{"formula": "Tl₂RuCl₂Br₄", "sg": "C2/m, no. 12", "case": "-2.25% biaxial strain parallel to (010), zero out-of-plane strain", "xc": "SOGGA", "total magnetic moment per atom [μB/atom]": 0.22}
{"formula": "Eu₂SnSeTe₂", "sg": "Imm2, no. 44", "xc": "SCAN+rVV10", "total magnetic moment per atom [μB/atom]": 2.33}
{"formula": "Ti₆Fe₅Al", "sg": "Immm, no. 71", "case": "8 GPa", "xc": "r²SCAN", "unit cell dimension a [angstrom]": 4.147, "unit cell dimension b [angstrom]": 5.904, "c lattice constant [angstrom]": 12.44, "volumetric mass density [g cm⁻³]": 6.472, "average nearest-neighbor distance ⟨d_NN⟩ [angstrom]": 2.514, "minimum distance from Fe to its nearest neighbors [angstrom]": 2.504}
{"formula": "In₅GaP₆", "sg": "P3m1, no. 156", "case": "+2% (0001) biaxial strain", "xc": "r²SCAN", "lattice strain Δd/d_0 of the (0001) planes [%]": -0.945}
{"formula": "Ni₂Cu₃", "sg": "Immm, no. 71", "case": "+2% (100) biaxial strain", "xc": "MEAM (force field)", "strain energy [meV atom⁻¹]": 8.116, "mean biaxial stress (tension positive) [GPa]": 5.547}
{"formula": "KLiTeBr₄Cl₂", "sg": "C2, no. 5", "xc": "DD-r²SCANH", "calculated lowest direct bandgap [eV]": 4.219}
{"formula": "Cu2MnSn", "sg": "Fm-3m", "case": "spins parallel", "xc": "TM", "maximum site-projected spin moment [μB]": 3.656, "observed": "Cu2MnSn (Heusler, Fm-3m): ordered moment 4.1 μB (for Mn)"}
{"formula": "AuBiO2", "sg": "C2/m", "xc": "SevenNet-l3i5 (machine-learned potential)", "atomic volume [Å3/atom]": 18.8}